At the PET-OMat-S (machine-learned potential) level, the (311) surface plane of L12 TiPd₃ (slab thickness = 7.0 Å) shows a surface formation energy of 1.79 J m-2.
At the r2SCAN level, Ca₅Ag (C2/m) shows an E_form of -0.07 eV atom⁻¹.
According to HSE06, NaSc₇C₆ (P1) (small pair separation) has a theoretical largest energy gap near the Fermi level of 0.775 eV and a theoretical occupied-unoccupied gap of 0.000 eV.
At the PBEsol level, the Si_Al defect in Pb₂AlTaO₆ (R-3) (site fraction 1/4) shows an energy of substitution of 2.80 eV.